First-principles data

orthorhombic ordered Mg$_{0.5}$Zn$_{0.5}$O [Pmc2$_{1}$], Co interstitial defect, ordered alloy | DD-RSH-CAM | nearest-neighbour distance d$_{NN}$ of Co (neighbour: O), charge +3: 1.77 Å | nearest-neighbour distance d$_{NN}$ of Co (neighbour: O), charge +2: 2.04 Å | nearest-neighbour distance d$_{NN}$ of Co (neighbour: O), charge 0: 1.90 Å
YAG (yttrium aluminum garnet) [Ia-3d], Al-site Co, at the 16a Wyckoff position with 6 O nearest neighbours, average distance 1.92 Å | r2SCAN | nearest-neighbour distance d$_{NN}$ of Co (neighbour: O), charge +1: 1.88 Å | off-centre displacement of the Co atom at charge +1: 0.00 Å | nearest-neighbour distance d$_{NN}$ of Co (neighbour: O), charge -1: 2.07 Å | off-centre displacement of the Co atom at charge -1: 0.00 Å | nearest-neighbour distance d$_{NN}$ of Co (neighbour: O), charge -2: 2.17 Å | off-centre displacement of the Co atom at charge -2: 0.01 Å
rhombohedral indium gallium zinc oxide (ZnInGaO$_{4}$) [R3m], In-site Co | HSE06 | nearest-neighbour distance d$_{NN}$ of Co (neighbour: O), charge +1: 1.94 Å | off-centre displacement of the Co atom at charge +1: 0.01 Å | nearest-neighbour distance d$_{NN}$ of Co (neighbour: O), charge 0: 2.03 Å | off-centre displacement of the Co atom at charge 0: 0.00 Å | nearest-neighbour distance d$_{NN}$ of Co (neighbour: O), charge -1: 2.16 Å | off-centre displacement of the Co atom at charge -1: 0.00 Å